First-principles data

When Ba3Ti2MnO9 [P-3m1] is calculated with vdW-DF-C09, the theoretical widest gap near the Fermi level is 1.043 eV and the theoretical gap between filled and empty levels is 1.043 eV.